Computed values

vdW bilayer of GaSe with zero twist angle and AbbA BccB stacking, at -2% biaxial strain, sites lettered from the bottom, anions in capitals by HSE06 on r2SCAN+rVV10 geometries (remark: not checked against measurements) => mean on-site electrostatic potential of the top layer with respect to that of the bottom layer -15.6 mV
a parallel bilayer of GaSe-type AlS in AbbA BccB stacking, sites lettered from the bottom, anions in capitals by HSE06 on r2SCAN+rVV10 geometries (remark: not checked against measurements) => mean on-site electrostatic potential of the top layer with respect to that of the bottom layer 10.6 mV